Simulation summary

triclinic magnesium zinc cadmium oxide Mg2ZnCdO4 in P1 (P1 ordering) was studied in vdW-DF2, where its total energy with respect to the C2/m-ordered phase equals 3.781 meV atom⁻¹.